Calculated properties

The (001) surface of MoRh2 (Pnma) (16.4 Å film) was studied in HSE06, where its calculated band gap equals 0.00 eV. When bulk MoRh2 (ε, hexagonal, P63/mmc) is measured, the band gap is 0 eV (a metal, no gap).
Within HSE06+D3(BJ), monoclinic BiSbSe2Cl2 (Pm, no. 6) is found to have a shear modulus (Hill average) of 11.82 GPa, a Young's modulus (Hill average) of 30.52 GPa and a Poisson's ratio (Hill average) of 0.291.
Within HISS, tetragonal Y2IrPt3Al4 (P-4m2, no. 115) is found to have a density of states within about 0.4 eV of the Fermi level of 0.422 states/eV per atom.
Within r²SCAN, a neutral N-on-Cr antisite (8-fold site) in Cr8N (P42/mnm) (36-atom cell) (remark: doubtful: the cells may be in different spin or electronic states, so their differences needn't come from the stated change) is found to have a density of states within about 0.4 eV of the Fermi level of 0.412 states/eV per atom.
The (110) surface of RhCu2Al3 (P4/mmm) (10.7 Å film) was studied in r²SCAN, where its density of states within about 0.2 eV of the Fermi level equals 0.321 states/eV per atom.
Within PBEsol, the (101) surface of Fe5Ir (P4/mmm) (10.7 Å film) is found to have a work function of 4.29 eV.
Within PBEsol, rhombohedral ZnReF6(11-20) (R-3, no. 148) (7.8 Å slab) is found to have a surface energy of 0.64 J/m².
Within PBEsol, orthorhombic Rb2MgClBr3(100) (Immm, no. 71) (5.0 Å slab) is found to have an ionization energy of 5.90 eV.
Within r2SCAN+SOC, tetragonal Ta2MoSi2(100) (P4/mbm, no. 127) (6.5 Å slab) is found to have an electron affinity of 4.47 eV.
The neutral molybdenum vacancy (V_{Mo}) in tetragonal MoRh2Al (P4/mmm, no. 123) (calculated in a cell of 32 atoms) was studied in HISS, where its density of states within about 0.4 eV of the Fermi level equals 0.352 states/eV per atom.
rhombohedral Co3PtPd(11-20) (R3m, no. 160) (5.3 Å slab) was studied in PBEsol+DMFT, where its calculated band gap equals 0.00 eV.
The neutral sulfur vacancy (V_{S}) (next to 2 Sn and 1 Zr) in monoclinic ZrSnS4 (C2/m, no. 12) (vs. pure elements, 36 atoms/cell) was studied in HSE06+D3(BJ) (remark: doubtful: it includes the strain energy of another functional's geometry), where its formation energy equals 3.17 eV.
The neutral magnesium vacancy (V_{Mg}) (site 4 of 5) in tetragonal CaMg14Hf (P4/mmm, no. 123) (vs. pure elements, 32 atoms/cell) was studied in PBEsol, where its formation energy equals 1.43 eV.
Silicon substituting for aluminum (Si_{Al}) (site 2 of 2) in trigonal Ag3CuAl2 (P3m1, no. 156) (site fraction 1/8) was studied in PBEsol, where its density of states within about 0.4 eV of the Fermi level equals 0.315 states/eV per atom.
Selenium substituting for tellurium (Se_{Te}) (site 5 of 5) in trigonal Hf3STe5 (P3m1, no. 156) (site fraction 1/20) was studied in rVV10, where its substitution energy equals -0.69 eV.
The (10-10) surface of Sc3ZnGa3Ge2 (P-62m) (17.6 Å film) was studied in LDA, where its density of states within about 0.2 eV of the Fermi level equals 0.468 states/eV per atom.
tetragonal Mn4FePtNi4(110) (P4/m, no. 83) (18.8 Å slab) was studied in PBEsol (remark: doubtful: the cells may differ in a second way, such as a distortion that only some of them made, so their differences needn't come from the stated change), where its magnetic moment equals 2.07 μB per atom.
Within PBEsol+DMFT, monoclinic Ta4Mo3 (C2/m, no. 12) is found to have a largest lasting moment of a d shell in the paramagnet of 0.058 μB, a largest instantaneous moment of a d shell of 1.725 μB and a mass enhancement of the quasiparticles of 1.036.
Lead substituting for sodium (Pb_{Na}) in monoclinic NaLaNiWO6 (P21/m, no. 11) (site fraction 1/4) was studied in PBEsol, where its net spin moment of the cell equals 7 μB and its largest spin moment on one atom equals 1.447 μB.
Within HSE06, cubic HfIrCoAl(110) (F-43m, no. 216) (6.5 Å slab) (remark: doubtful) is found to have a work function of 4.22 eV.
orthorhombic Ti3ZnAl(001) (Cmcm, no. 63) (7.8 Å slab) was studied in HSE06 (remark: doubtful: it includes the strain energy of another functional's geometry), where its surface energy equals 1.94 J/m².
monoclinic Ag4Hg2Sn2Se7S (Pm, no. 6) was studied in SevenNet-0 (machine-learned potential), where its bulk modulus equals 40 GPa.
A neutral niobium-on-scandium antisite (Nb_{Sc}) in tetragonal ScNb2Si2 (P4/mbm, no. 127) (vs. pure elements, 30 atoms/cell) was studied in LDA (remark: doubtful: it includes the strain energy of another functional's geometry), where its formation energy equals 0.45 eV.
Within HSE06+D3(BJ), the neutral oxygen vacancy (V_{O}) (site 4 of 4) in monoclinic CaSb2O4 (C2/m, no. 12) (calculated in a cell of 28 atoms) is found to have a calculated widest gap near the Fermi level of 1.342 eV and a calculated gap between filled and empty levels of 1.342 eV.
Within PBEsol, monoclinic Sc3Hf2N4 (C2/m, no. 12) is found to have a density of states within about 0.2 eV of the Fermi level of 0.317 states/eV per atom.
Selenium substituting for phosphorus (Se_{P}) in tetragonal SrFe2P4 (I4/mmm, no. 139) (site fraction 1/16) was studied in SevenNet-l3i5 (machine-learned potential), where its substitution energy equals 0.65 eV.
Within r²SCAN, a neutral Ir vacancy (site 1 of 2) in RuIrPd (P3m1) (54-atom cell) is found to have a mean outward shift of the defect site's first shell of neighbours of -0.035 Å and a largest shift of a host atom of 0.071 Å.
Within r²SCAN, cadmium substituting for bismuth (Cd_{Bi}) (site 1 of 2) in rhombohedral CaBi2RuO6 (R3, no. 146) (site fraction 1/6) is found to have a lattice constant a of 5.758 Å, a lattice constant c of 14.39 Å, a mean distance from the doped site to its 6 nearest neighbours of 2.402 Å and a change in volume per atom of -1.828 %.
Within SevenNet-l3i5 (machine-learned potential), Hf3Cr2N5 (I4/mmm) is found to have a bulk modulus of 251 GPa.
Within PET-OMat-S (machine-learned potential), germanium substituting for silicon (Ge_{Si}) (6-fold site) in trigonal TiTaSi (P31m, no. 157) (site fraction 1/9) is found to have a substitution energy of 0.44 eV.
Cu substituting for Ag in Ti8Co3Ag (P4/mmm) (1 in 4) was studied in PBEsol, where its density of states within about 0.4 eV of the Fermi level equals 0.886 states/eV per atom, its spin polarisation near the Fermi level equals 0.36 % and its largest spin moment on one atom equals 0.370 μB.
Within r2SCAN+SOC, the (311) surface of AuIn2 (Fm-3m) (11.8 Å film) is found to have a work function of 4.41 eV.